| formula | space group | system | theory | remark | result |
|---|---|---|---|---|---|
| α-gallia | R-3c | lead substituting for gallium (PbGa), chemical potentials referenced to the elemental phases | rev-vdW-DF2 with HSE06 band edges | not checked against measurements | E_form (EF at midgap) 3.52 eV; defect charge state q (EF at midgap) 1 e |
| ZrO2 in the tetragonal P42/nmc structure with Sc replacing 6.25% of the cations, charge-balanced by vacancies on 1.56% of the O sites | - | εxx = εyy = +2% referred to the polar phase's (111) plane, this phase's own lowest-energy orientation, one SQS realization, Zr30Sc2O63 | r²SCAN+rVV10 | not checked against measurements; the tetragonal cell is distorted, and is tetragonal only on average | short lattice constant of the pseudocubic cell 5.107 Å; length of the middle pseudocubic axis 5.125 Å; long-axis lattice parameter of the pseudocubic cell 5.230 Å |
| aqueous half-reaction [Fe(NH3)6]³⁺ + e⁻ ⇌ [Fe(NH3)6]²⁺ | - | - | r²SCAN-D4/SMD//B3LYP-D4 with 12 explicit outer waters | the method's mean absolute error on like measurements is 0.30 V | standard-state reduction potential referenced to SHE 0.24 V |
| the reaction Ir(CH2CHCCH2)(Cp)* → Ir(Cp)* + CH2CHCCH2* on Ir(211) | - | - | optB88-vdW//rev-vdW-DF2 | the same calculation in rev-vdW-DF2 missed its lab check | activation barrier relative to the adsorbed reactant 0.31 eV |
| neutral Si–N hydrolysis of Si(NHSiH3)2F-NHSiH3 (Si3N4 cluster model) in water | - | extra explicit H2O: 3, medium: pure water, mechanism: associative | ωB97M-V/SMD//B3LYP-D4 | this method missed its lab check; the change with temperature is unreliable; ωB97M-V's Si-N barriers are far below those from measured etch rates | ΔG‡(80 °C, largest rise from reactants or any earlier minimum) 79.2 kJ/mol; decadic logarithm of the Eyring–Polanyi rate per bond in s⁻¹ at 80 °C in neat water 1.1; ΔG‡(160 °C, largest rise from reactants or any earlier minimum) 94.9 kJ/mol; decadic logarithm of the Eyring–Polanyi rate per bond in s⁻¹ at 160 °C in neat water 1.5 |
| gas-phase reaction SnH3Et → SnH2 + C2H6 | - | - | ωB97M(2)//PBE0-D3(BJ) | not checked against measurements | ΔH‡ (298 K), one step 230.2 kJ/mol |
| SnO2 (P42/mnm) with Mo on 3.12% of the Sn sites (8.6×10²⁰ cm⁻³) | - | periodic array of neutral dopants, at the undoped r2SCAN lattice, no spin-orbit coupling | r2SCAN | the same calculation in HSE06 missed its lab check; dopant states pin the Fermi level, so the carrier count is an estimate | EF relative to the VB edge 2.183 eV; shift of the absorption edge to higher energy 0.436 eV |
| bare tungsten(110) | - | H2 adsorbed on a full inhibitor layer of 3-hexyne (bound by hexyne → C6H9* + ½ H2; 3.4 per nm²), slab cell with a surface area of 1.48 nm² | rev-vdW-DF2//r²SCAN+rVV10 | r2SCAN+rVV10 missed its lab check on layers' densities and losses | energy change on adsorption of the intact molecule (negative if bound) -0.32 eV |
| gaseous GeHCl | - | name: chlorogermylene | r²SCAN-D4//ωB97X-D3(BJ) | this method's mean absolute error is over its lab check's limit | vertical ionisation energy (VIE) 9.47 eV |
| gas-phase reaction TiEt2 → TiEt + Et | - | - | PBE0-D3(BJ) | a ground state's spin is unsure | bond strength as the dissociation enthalpy at T = 298 K 233.7 kJ/mol; entropy of reaction, ΔS_rxn (T = 298 K, P = 1 bar) 183 J/(mol K) |
| NiAl | Pm-3m | step along [010] on the Al-ended (100) surface, unreconstructed, one layer high | LDA on rescaled PBEsol geometries | the same calculation in r2SCAN+rVV10 missed its lab check; not converged with the slab's thickness or the k-mesh | formation energy per unit step length extrapolated to the non-interacting step limit from terrace widths between 5.7 and 14.3 Å 8.9 meV/Å |
| the gas-phase protolysis SiH(CH3)3 + HCOOH → Si(CH3)3(OCHO) + H2 | - | - | ωB97M-V//ωB97X-D3(BJ) | this method missed its lab check on activation energies | 298 K activation enthalpy for the singlet channel measured from the separated-reactant asymptote 112.4 kJ/mol |
| bare TiN(100) | - | inhibitor layer of acetic acid (bound by AcOH → C2H3O2* + ½ H2), 1.78 nm² cell | rev-vdW-DF2//r²SCAN+rVV10 | r2SCAN+rVV10 missed its lab check on layers' densities and losses | full-layer coverage, until sites run out or further molecules gain over 1.5 eV less than the first 5.6 molecules per nm² |
| an intermediate of the gas-phase ligand exchange Mo(CH2CHCH2)Cp(CO)2 + AlH3 → MoHCp(CO)2 + AlH2(CH2CHCH2) | - | singlet, with both the old and the new bonds | PBE0-D3(BJ)//ωB97X-D3(BJ) | not checked against measurements | enthalpy relative to the separated reactants at 298 K -53.0 kJ/mol |
| interstitial O solute at the 48.9° asymmetric Σ51 GB, (1 -4 0)/(-10 -2 7), in bcc Mo | - | position 102 in the MLIP stability order of 121 sites (most stable = 1), coverage of 0.81 solute atoms per nm² | r²SCAN + Landauer transport | this method missed its lab check on pure metals' clean boundaries | solute contribution to the specific grain boundary resistance 0.052 fΩ m²; RA product 1.07 fΩ m²; average electron reflection coefficient, incident from the (1 -4 0) grain 57.6 %; average electron reflection coefficient, incident from the (-10 -2 7) grain 55.4 %; G/A (Landauer) 0.5276 ×10¹⁵ S/m² |
| alpha-aluminium oxide | R-3c | silicon substituting for oxygen (SiO), chemical potentials referenced to the elemental phases | HSE06 | not checked against measurements | defect formation energy at the valence band maximum (q = 0) 14.27 eV; defect formation energy at the valence band maximum (q = -1) 19.91 eV; defect formation energy at the valence band maximum (q = -2) 26.42 eV |
| isolated Cu adatom on Ru(0001) with 25% W in the top layer | - | - | r²SCAN+rVV10 | the added element's arrangement is assumed | nearest Ru neighbor distance at the minimum-energy binding site 2.48 Å; zad − z_top(clean) at the lowest-energy site 1.95 Å; net Bader charge at the lowest-energy adsorption site -0.01 e; adatom local spin magnetic moment, magnitude, by Hirshfeld analysis at the energetically most favorable site 0.00 μB |
| bare AlN(10-10) surface | - | F atom (in F4W; bonded to W; F-W 1.87 Å) of reacted WF6 (split into F4W (on Al and N) and 2 × F (on Al)), adsorbed at a surface density of 1.08 × 10¹⁴ per cm² | r²SCAN ΔSCF on r²SCAN+rVV10 geometries | its lab check passed, but had no case like this; other products may be lower | F 1s core ionization energy (relative to the vacuum level of the surface with no adsorbate, calibrated using one experimental peak) 688.98 eV |
| gas-phase ion-pair formation e⁻ + Rh(thd)(CO)2 → Rh(thd)(CO)⁻ + CO⁺ + e⁻ | - | thd: 2,2,6,6-tetramethyl-3,5-heptanedionato | B2GP-PLYP-D3(BJ)//ωB97X-D3(BJ) | not checked against measurements | minimum energy thermochemically required for the reaction at 0 K 14.64 eV |
| gaseous LaOCl | - | name: chlorooxolanthanum | ωB97M-V without VV10//ωB97X-D3(BJ) | not checked against measurements | orientationally averaged static electronic polarizability 8.36 Å^3 |
| ordinary-density a-SiO2 constructed with a bond-switching algorithm | - | one CO molecule, at the bottleneck of one simulation cell, within a ring of 7 Si and 7 O, centered 2.18 Å from the nearest atom of the unperturbed glass, shortest contact C···O 2.46 Å | rev-vdW-DF2 on r²SCAN+rVV10 geometries | not checked against measurements; the glass is a bond-switching model | permeation barrier (highest point on the lowest-barrier path through the glass, relative to the free gas) 1.01 eV; migration energy Em (deepest site to the peak of the lowest-barrier path across the glass) 1.32 eV |
| reaction AlH3(N(CH3)3)* → AlH2(N(CH3)3)* + H* on Al-terminated RuAl(100) precovered with 2.5 acac per nm² | - | 1.61 nm² cell, acac: acetylacetonate | optB88-vdW//rev-vdW-DF2 | the same calculation in rev-vdW-DF2 missed its lab check on clean surfaces' barriers; the clean surface's cell may differ in width | ETS(covered) − ETS(clean), both relative to the gas phase 0.39 eV |
| dissociation of Al(Me-amd)Cl2* to Al(Me-amd)Cl* and Cl* on Al/Sc-terminated Al3Sc(111) | - | Me-amd: N,N'-dimethylacetamidinate | RPBE//rev-vdW-DF2 | an earlier saddle may be higher; the top lies below the separated reactants or products | transition-state energy relative to the gas-phase reactant 0.00 eV |
| OH/H-terminated Si(100)-(2×1) (one of each per dimer, all OH on the same side of the dimer row) | - | reaction O-H* + SiH2Cl2 → O-SiH2Cl* + HCl (first ligand exchange), lateral cell size 1.18 nm² | HSE06-D3(BJ)//r²SCAN+rVV10 | r2SCAN+rVV10 missed its lab check on barriers | forward barrier from the adsorbed state 0.48 eV; ΔETS (vs. separated reactants) -0.08 eV; reverse activation energy relative to the adsorbed products 0.62 eV; overall Ea (max. rise from any state to a later state, incl. desorption) 0.48 eV |